First-principles data

Task: estimate the evGW@r2SCAN result for Al2AsSb (Fdd2).
Answer: calculated band gap 1.83 eV

Task: estimate the HISS result for a neutral Ga monovacancy (VGa) (14-fold site) in Lu5Ga3O (Fmmm) (supercell size: 36 atoms).
Answer: density of states within about 0.4 eV of the Fermi level 0.455 states/eV per atom

Q: What does r2SCAN+rVV10 give for D022 niobium trialuminide?
A: The density of states within about 0.4 eV of the Fermi level is 0.153 states/eV per atom.

Measurements on bulk Co3Si (phase not stated) find a band gap of 0 eV (metallic, no gap).
Task: estimate the DFT-r2SCAN result for the (100) surface of Co3Si (I4/mmm) (3.5 Å film).
Answer: calculated band gap 0.00 eV